## a-Ga-Zn-O (cation ratio Ga:Zn = 2:1), Ga atom (with a share of the trapped electrons; neighbours O at 1.85, 1.92 and 2.05 Å; nearest metal Zn at 2.43 Å; 1.71 Å from the defect) at an O vacancy (charge 0; the missing O was bonded to 2 Ga and 1 Zn; nearest metals Ga at 1.7 Å, Zn at 1.7 Å, Ga at 2.4 Å, Ga at 3.2 Å and Ga at 3.5 Å)
r²SCAN results
remark: not checked against measurements; a learned potential made the glass; with the core hole its sign may differ
initial-state Ga 1s core-level binding energy shift relative to the Ga average in the defect-free film: 0.00 eV
Ga 1s binding energy shift in the initial-state approximation, relative to the same atom without the defect: -0.24 eV

## Ga2O3 (amorphous), Ga atom (bonded to 5 O; 3.99 Å from the defect) at an O vacancy (charge 0; the missing O was bonded to 3 Ga; nearest metals Ga at 1.6 Å, Ga at 1.8 Å, Ga at 2.1 Å, Ga at 3.1 Å and Ga at 3.3 Å)
r²SCAN results
remark: not checked against measurements; a learned potential made the glass; with the core hole its sign may differ
initial-state Ga 1s core-level binding energy shift relative to the Ga average in the defect-free film: 0.23 eV
Ga 1s binding energy shift in the initial-state approximation, relative to the same atom without the defect: -0.14 eV